Crystal & Space group & Case & Functional & Remark & Surface energy [J/m2] \\
\hline
Ga2AlAsSb2(11-20) & P3m1, #156 & t_film = 4.2 Å & SCAN & doubtful: it includes the strain energy of another functional's geometry & 0.49 \\
CoWP(100) & Pnma, #62 & t_film = 11.6 Å & PET-OMAD-S (machine-learned potential) & - & 3.04 \\
rock-salt caesium chloride(110) & - & t_film = 12.2 Å & PET-MAD-S 1.6 (machine-learned potential) & - & 0.23 \\
Cs2TiCl3Br3(11-20) & R3m, #160 & t_film = 11.1 Å & PBEsol & - & 0.09 \\
LaSn2(100) & Cmmm, #65 & t_film = 6.8 Å & PET-OMAD-S (machine-learned potential) & - & 0.70 \\
β-MoNi4(001) & - & t_film = 5.3 Å & PBEsol & - & 2.99 \\
Ga2AsBi(11-20) & P3m1, #156 & t_film = 6.5 Å & LDA & - & 0.49 \\
InGaPAs & R3m & (11-20) surface, 8.3 Å film & PBE+D3 & doubtful: it includes the strain energy of another functional's geometry & 0.73 \\
MnCo(110) & Pm-3m, #221 & t_film = 6.0 Å & optB86b-vdW & doubtful: it includes the strain energy of another functional's geometry & 2.82 \\
InGa2Al2As5(010) & Cm, #8 & t_film = 6.2 Å & PBE+D3 & doubtful: it includes the strain energy of another functional's geometry & 0.80 \\
Li2GaAlO4(010) & C2/m, #12 & t_film = 7.1 Å & PBEsol & - & 1.89 \\
Pt3Au & Pm-3m & (111) surface, 11.6 Å film & EAM (force field) & - & 1.69 \\